Q: What does DFT (r2SCAN) give for Pb substituting for Si (site 3 of 4) in SnSi7Ge8 in P-4m2 (1 in 14)?
A: The a-axis lattice constant is 3.999 Å, the c lattice constant is 22.69 Å, the average bond length at the dopant site (4 nearest neighbors) is 2.640 Å and the change in average atomic volume is 2.424 %.